Calculated properties

When a Pb-for-In substitution (site 3 of 5) in ordered InP₀.₄Sb₀.₆ [Cm, no. 8] (1 of 15 replaced) is calculated with r2SCAN+rVV10 (remark: doubtful), the total magnetization of the cell is 0.291 Bohr magnetons and the max. atomic spin moment ms is 0.051 Bohr magnetons.
When a vanadium-for-Se substitution in MgSeO₄ [I4̄, no. 82] (1 of 8 replaced) is calculated with BLYP, the total magnetization of the cell is 1 Bohr magnetons and the max. atomic spin moment ms is 0.256 Bohr magnetons.
When In substituting for Cd in LiCdBO3 [P-6] (1 in 6) is calculated with DFT (PBEsol) (remark: doubtful), the total magnetization of the cell is 0.176 Bohr magnetons and the max. atomic spin moment ms is 0.020 Bohr magnetons.
We ran DFT (PBEsol) on a neutral Cr-on-Zn antisite (3-fold site) in CrZnSF5 [P1] (32-atom cell) and found that its total magnetization of the cell is 14 Bohr magnetons and its max. atomic spin moment ms is 2.476 Bohr magnetons.
We ran DFT (PBEsol) on a neutral As vacancy in Al₆P₄AsSb [Pm, no. 6] (48-atom host supercell) and found that its total magnetization of the cell is 1 Bohr magnetons and its max. atomic spin moment ms is 0.127 Bohr magnetons.
We ran DFT (r2SCAN) on a Co-for-Mo substitution in scheelite-type BaMoO₄ (1 of 4 replaced) and found that its total magnetization of the cell is 3 Bohr magnetons and its max. atomic spin moment ms is 1.688 Bohr magnetons.
When Se substituting for I (site 2 of 3) in Ta3TeI7 [P63mc] (1 in 28) is calculated with MS0, the total magnetization of the cell is 0.991 Bohr magnetons and the max. atomic spin moment ms is 0.277 Bohr magnetons.
When a La-for-Ta substitution in M-YTaO₄ (1 of 8 replaced) is calculated with TASK, the total magnetization of the cell is 2 Bohr magnetons and the max. atomic spin moment ms is 0.530 Bohr magnetons.